WAlNa₂O₅F (space group Imma) by r²SCAN -> volume 12.3 Å³/atom